First-principles data

Formula, System, Theory, Remark, Log10 of the uptake rate on W(110) over that on Si3N4 (150 °C), Log10 of the uptake rate on W(110) over that on Si3N4 (250 °C), Log10 of the uptake rate on W(110) over that on Si3N4 (350 °C)
bare W(110) surface versus an amorphous Si3N4 surface with 4.3 NH2 per nm² and 4.3 NH per nm², "initial uptake of bis(cyclopentadienyl)dimethylhafnium after the inhibitor acetic acid (100 Pa; a full layer wherever it stays), precursor at 10 Pa", transition-state theory on rev-vdW-DF2//r2SCAN+rVV10 (no better than guessing on published processes), "this method missed its lab check on sticking probabilities; first steps on ideal surfaces, not a film's selectivity; one patch of a glass that a learned potential made; the slab has a lower form; this approach missed its lab check on selectivity; uptake on Si3N4 is rough; uptake on W(110) may be too low", -66.5, -54.0, -45.5